When a Se_O center in monoclinic zirconium oxide (space group P2_1/c) (Wyckoff position 4e, coordinated by 3 Zr and 1 O at an average distance of 2.21 Å) is calculated with r²SCAN, the nearest-neighbor Se-Zr distance (charge state -2) is 2.45 Å and the displacement of Se from the lattice site in charge state -2 is 1.19 Å.